First-principles data

A (101) slab of ThCr2Si2-type BaRu2As2 [#139] (11.9 Å film) was studied in DFT-PBE, where its D(E) averaged from about 0.2 eV below to about 0.2 eV above E_F equals 0.679 states/eV per atom.